Calculated properties

- (110) Rb2KRhF6 surface (No. 225), 9.4 Å film: HISS computed band gap 5.47 eV
- SrBiAs (Cmcm), (001) surface, 4.3 Å film: PBEsol computed band gap 0.00 eV
- Ru3Co2RhAl6 (No. 65): HSE06 computed band gap 0.00 eV
- (110) MgTl2Cl4 surface (No. 12), 10.8 Å film: WC computed band gap 3.57 eV
- TiCr3Te8 (No. 166): LDA computed band gap 0.00 eV
- Pd5Au3 (Cmmm): OFR2 computed band gap 0.00 eV
- (010) NaO surface (No. 71), 9.7 Å film: HSE06 computed band gap 3.02 eV
- (11-20) CrRh3 surface (No. 187), 6.6 Å film: PBEsol computed band gap 0.00 eV